Simulation summary

Crystal, Symmetry, System, Functional, Remark, Result
tetragonal Ti2PdZn, P4/mmm, biaxially strained by +1% in the (001) plane, PBEsol, -, frequency of the lowest Γ-point optical mode (negative values denote imaginary frequencies) 126.9 cm^-1
alpha-quartz SiO2, P3_221, biaxially strained by -1.5% in the (0001) plane, PBE, -, energy difference ΔE with respect to the unstrained lattice 1.988 meV/atom; avg. in-plane stress (+ = tension) -1.220 GPa
rhombohedral Li2Br3, R-3c, P = 4 GPa, PBEsol, -, volume 19.8 Å^3/atom
TeMoO6, -, "2D sheet, cell parameters taken from WMoO6", r2SCAN+SOC, -, calculated electronic band gap 0.40 eV
hexagonal HfVS4, P-6m2, spin polarization neglected, r2SCAN, doubtful: it includes the strain energy of another functional's geometry, energy relative to the ferromagnetically initialized configuration 193.5 meV per V atom
trigonal K3S2O, P3, biaxially strained by +1.6% in the (0001) plane, SevenNet-l3i5 (machine-learned potential), -, volume 27.5 Å^3/atom
tetragonal Pb2ScNbO6, P4/mmm, -, PBEsol, -, ΔEf -2.32 eV atom⁻¹
monoclinic ordered AgCl0.25I0.75, Cm, P = 0.5 GPa, r2SCAN, -, calculated min. direct gap 1.587 eV